Computed values

the reaction MoO2(acac)2* → MoO(acac)2* + O* on Mo(110) precovered with 9.1 H per nm² (1.75 nm² cell, acac: acetylacetonate) was studied in optB88-vdW//rev-vdW-DF2 (remark: the same calculation in rev-vdW-DF2 missed its lab check on clean surfaces' barriers; the barrier may be too high, as the path starts above the reactants' lowest state; only an estimate, as no saddle converged; it binds differently on the clean surface), where its energy of the transition state less that on the clean surface, both relative to the gas equals 0.81 eV.